DFT results

crystal, case, method, remark, result
AP-stacked heterobilayer of GaSe-structured AlS over HfS2 with the AbC BaaB stacking sequence, "sites lettered from the bottom, anions in capitals, strained to a common lattice", optB86b-vdW, not checked against measurements, energy relative to AbC AccA stacking 11.84 meV per unit cell; interlayer distance between facing atomic planes 3.130 Å; electrostatic potential step Δφ across the slab (vacuum above minus below) 6.2 mV; interlayer shear mode frequency in the rigid-layer approximation 14.8 cm-1; interlayer breathing frequency ωLB in the rigid-layer model 36.2 cm-1
bilayer of GaSe-type GaInS2 (S-In-Ga-S from the bottom) on ZrS2 in AbC CbbC stacking, "sites lettered from the bottom, anions in capitals, strained to a common lattice", rev-vdW-DF2, not checked against measurements, energy relative to AbC AccA stacking 69.49 meV per unit cell; interlayer distance between facing atomic planes 3.522 Å; electrostatic potential step Δφ across the slab (vacuum above minus below) 469.5 mV